Calculations on the etch step (*Si)3SiCl + H2O(g) → (*Si)2SiCl(OH) + *SiH (H2O breaking the Si-Si back bond) on Si(111), with one Cl on each top Si atom (1.15 nm² cell) with r2SCAN+rVV10 yield a change Δp in the outward component of the cell's electric dipole moment from the starting surface to the final state with products adsorbed of 0.12 e Å.